Simulation summary

We ran rev-vdW-DF2 on the band of the Si-N stretch of NH2 bonded to Hf and Si (mixed with the motion of the slab's own bonds; one mode per cell) at the reacting site after the step N-H* + Hf(NEtMe)4 → N-Hf(NEtMe)3* + HNEtMe on α-cristobalite SiO2(101) with 4.9 NH2 per nm² (1.6 nm² cell) (remark: one of several forms of this termination; the product may have lower forms) and found that its mean bond length ⟨r⟩ of the stretching bonds is 1.768 Å.
When the band of the symmetric N-H stretch of weakly hydrogen-bonded NH2 bonded to Hf and Si (one mode per cell) at the reacting site before the step N-HfCl3* + NH3 → N-HfCl2(NH2)* + HCl (earlier: HfCl4 binds at N-H and loses Cl as HCl) on β-Si3N4(0001) functionalized with NH2 at 6.0/nm² and NH at 6.0/nm² (simulation cell of 1.5 nm²) is calculated with rev-vdW-DF2, the mean bond length ⟨r⟩ of the stretching bonds is 1.024 Å.
We ran rev-vdW-DF2 on the band of the Si-H stretch of SiH2 bonded to Cl and Ge (2 modes per cell) at the reacting site before the step SiH2Cl* → SiH* + HCl(g) (at two bonded surface atoms (Ge-SiH2Cl and Ge-H)) on otherwise H-terminated Si(110) (simulation cell of 1.3 nm²) and found that its mean bond length ⟨r⟩ of the stretching bonds is 1.493 Å.
When the band of the antisymmetric As-H stretch of AsH2 bonded to Ge (one mode per cell) at the reacting site after the step AsH3(g) + H* → AsH2* + H2(g) (at a surface Ge atom) on (111) surface of germanium covered by hydrogen atoms (simulation cell of 1.2 nm²) is calculated with r²SCAN+rVV10 (remark: the product may have lower forms), the mean bond length ⟨r⟩ of the stretching bonds is 1.523 Å and the Cartesian interatomic force constant along the bond is 16.6 eV/Å².